Simulation summary

TaGaN2 [P3m1] by PBEsol => compression modulus 198 GPa